Cs3LiSi4 (Pnma) by derived from HSE06, and from the study of doping limits (r2SCAN, against HSE06's band edges) => span between the two doping limits 1.23 eV
tantalum(V) nitride (Cmcm, #63) by derived from HSE06, and from the study of doping limits (r2SCAN, against HSE06's band edges) => span between the two doping limits 1.48 eV